Simulation summary

formula  symmetry  theory  colour CIELAB (L*)  colour CIELAB (a*)  colour CIELAB (b*)  colour CIELAB (C*)
monoclinic PSc6Se5  C2/m, monoclinic  DFT (r2SCAN)  57  20  22  30